Computed values

## VTaC2 (space group P4/mmm), (110) surface, 10.8 Å film
PBE results
work function: 3.88 eV

## 1T-SSeSn, freestanding sheet, 2L
LDA results
cleavage energy: 0.20 J/m2

## VNiSi (space group F-43m)
PBE results
elastic constant C12: 132.8 GPa
elastic constant C44: 86.18 GPa
largest spin moment on one atom: 0.744 μB

## β-Cl2Mg (space group P-3m1), neutral V_Mg, 27-site supercell
PBE+D3(BJ) results
net spin moment of the cell: 1.99 μB
largest spin moment on one atom: 0.236 μB

## ordered In0.5Al0.25Ga0.25P (space group Cm)
GFN1-xTB (tight binding) results
transverse speed of sound in a polycrystal: 2.861 km/s
elastic Debye temperature: 330.9 K

## vacancy-ordered double perovskite Rb2SnCl6 (space group Fm-3m)
SevenNet-0 (machine-learned potential) results
longitudinal speed of sound in a polycrystal: 1.755 km/s
transverse speed of sound in a polycrystal: 0.683 km/s
elastic Debye temperature: 72.70 K

## Ge (space group P63/mmc), (10-11) surface, 9.3 Å thick film
SCAN results
calculated band gap: 0.00 eV

## ordered In0.75Ga0.25Sb0.5P0.5 (space group Cmm2)
PBEsol results
highest zone-centre vibration of the computed cell: 294.7 cm⁻¹
energy of mixing from In3GaP4 and In3GaSb4 in the P-43m structure: 53.23 meV/atom